Task: estimate the scalar-relativistic LDA result for an isolated pair of neutral I and Hf atoms (lowest electronic state found, head-on collision, by centre-of-mass energy) (remark: not checked against measurements).
Answer: minimum internuclear distance at a collision energy of 300 eV 0.994 Å, minimum internuclear distance at a collision energy of 1000 eV 0.742 Å and minimum internuclear distance at a collision energy of 3000 eV 0.548 Å

Q: What does scalar-relativistic MP2 give for a pair of neutral Se and Os atoms in vacuum (lowest electronic state found, head-on collision, by centre-of-mass energy) (remark: not checked against measurements)?
A: The minimum internuclear distance at a collision energy of 300 eV is 0.917 Å, the minimum internuclear distance at a collision energy of 1000 eV is 0.679 Å and the minimum internuclear distance at a collision energy of 3000 eV is 0.503 Å.

Q: What does scalar-relativistic LDA give for an isolated pair of neutral Ne and Ga atoms (lowest electronic state found, head-on collision, by centre-of-mass energy) (remark: not checked against measurements)?
A: The minimum internuclear distance at a collision energy of 1 eV is 1.858 Å, the minimum internuclear distance at a collision energy of 3 eV is 1.595 Å, the minimum internuclear distance at a collision energy of 10 eV is 1.319 Å, the minimum internuclear distance at a collision energy of 30 eV is 1.090 Å, the minimum internuclear distance at a collision energy of 100 eV is 0.854 Å and the minimum internuclear distance at a collision energy of 300 eV is 0.631 Å.

Q: What does scalar-relativistic PBE0 give for a pair of neutral F and Na atoms in vacuum (lowest electronic state found, head-on collision, by centre-of-mass energy) (remark: not checked against measurements)?
A: The minimum internuclear distance at a collision energy of 1 eV is 1.349 Å, the minimum internuclear distance at a collision energy of 3 eV is 1.295 Å, the minimum internuclear distance at a collision energy of 10 eV is 1.172 Å, the minimum internuclear distance at a collision energy of 30 eV is 0.977 Å, the minimum internuclear distance at a collision energy of 100 eV is 0.673 Å and the minimum internuclear distance at a collision energy of 300 eV is 0.4777 Å.

Task: estimate the scalar-relativistic LDA result for an isolated pair of neutral Ag and I atoms (lowest electronic state found, head-on collision, by centre-of-mass energy) (remark: not checked against measurements).
Answer: minimum internuclear distance at a collision energy of 1000 eV 0.724 Å and minimum internuclear distance at a collision energy of 3000 eV 0.523 Å

Task: estimate the scalar-relativistic PBE0 result for a pair of neutral Se and Sr atoms in vacuum (lowest electronic state found, head-on collision, by centre-of-mass energy) (remark: not checked against measurements).
Answer: minimum internuclear distance at a collision energy of 1000 eV 0.620 Å and minimum internuclear distance at a collision energy of 3000 eV 0.4375 Å

Task: estimate the scalar-relativistic Hartree-Fock result for a pair of neutral Ar and Rh atoms in vacuum (lowest electronic state found, head-on collision, by centre-of-mass energy) (remark: not checked against measurements).
Answer: minimum internuclear distance at a collision energy of 1 eV 2.340 Å, minimum internuclear distance at a collision energy of 3 eV 2.003 Å, minimum internuclear distance at a collision energy of 10 eV 1.642 Å, minimum internuclear distance at a collision energy of 30 eV 1.342 Å, minimum internuclear distance at a collision energy of 100 eV 1.035 Å and minimum internuclear distance at a collision energy of 300 eV 0.804 Å

Task: estimate the scalar-relativistic LDA result for a pair of neutral Be and Cl atoms in vacuum (lowest electronic state found, head-on collision, by centre-of-mass energy) (remark: not checked against measurements).
Answer: minimum internuclear distance at a collision energy of 1000 eV 0.264 Å and minimum internuclear distance at a collision energy of 3000 eV 0.1423 Å